Calculated properties

indium gallium oxide (amorphous, 2 In per 1 Ga), O atom (of a hydroxyl; neighbours In at 2.17 Å (which has 6 O), In at 2.19 Å (6 O), In at 2.24 Å (6 O); H at 1.013 Å; 1.01 Å from the defect) at interstitial H (charge +1; as a hydroxyl; nearest metals In at 2.4 Å, In at 2.6 Å, In at 2.7 Å, In at 2.7 Å and Ga at 2.9 Å), broadened by 1 eV, energy scale aligned to the experimental peak of ZnO
functional: r²SCAN with half a core hole
remark: not checked against measurements; a learned potential made the glass
O K-edge σ_abs at peak 1 of 4: 0.68 Mb
O K-edge XAS peak cross-section (peak 2 of 4): 0.95 Mb
maximum cross-section of the 3rd of 4 peaks in the O K-edge absorption spectrum: 1.33 Mb
oxygen K-edge X-ray absorption cross section at peak 4 of 4: 0.36 Mb

carbon on the oxygen site with added hydrogen near the interface of a-SiO2 on a-InGaZnO4, 1.2 Å from interface 1 on the amorphous SiO2 side
functional: HSE06
remark: one site in one model; shallow levels aren't counted; the passivant doesn't stay bonded at the defect; includes a wider rearrangement of the stack
lowest-formation-energy charge state with the Fermi level at the valence band edge of amorphous InGaZnO4: 7 e
stable charge state with the Fermi level at the conduction band minimum of a-InGaZnO4: -1 e